DFT results

Q: What does DFT (PBEsol) give for the band of the Mo-O stretch of O bonded to Mo (the higher in wavenumber of 2 such; one mode per cell) at the reacting site after the step O-SiMe3* + MoO2Cl2 → O-MoO2Cl* + SiMe3Cl (earlier: SiMe3(NMe2) binds at O-H and loses NMe2 as HNMe2) on OH-terminated α-cristobalite SiO2(101) with 4.9 single Si-OH groups per nm² (cell area 1.6 nm²) (remark: not checked against measurements; the product may have lower forms)?
A: The infrared intensity per cell for polarization perpendicular to the surface is 280 km/mol.